{"formula": "Ti3Ru5Ge2 (titanium ruthenium germanide)", "sg": "R-3m", "xc": "DFT-r2SCAN", "formation energy [eV/atom]": -0.78}
{"formula": "C1 Ca1 F4 Y2", "sg": "P-3m1", "xc": "DFT-r2SCAN", "formation energy [eV/atom]": -3.09}
{"formula": "CaLaGaGeN4", "sg": "I-4", "case": "no spin", "xc": "DFT-r2SCAN", "formation energy [eV/atom]": -0.88}
{"formula": "DyIrSn intermetallic", "sg": "P-62m", "xc": "DFT-r2SCAN", "formation energy [eV/atom]": -0.93}
{"formula": "Ge1 I3 Rb1", "sg": "Cc", "xc": "r2SCAN+rVV10", "formation energy [eV/atom]": -0.87}
{"formula": "Cs2CdS2 (cesium cadmium sulfide)", "sg": "Ibam", "xc": "r2SCAN+rVV10", "formation energy [eV/atom]": -1.22}
{"formula": "CsInS2 (cesium indium sulfide)", "sg": "C2/c", "xc": "r2SCAN+rVV10", "formation energy [eV/atom]": -1.14}
{"formula": "ThO (thorium oxide)", "sg": "Fm-3m", "xc": "r2SCAN+rVV10", "formation energy [eV/atom]": -2.89}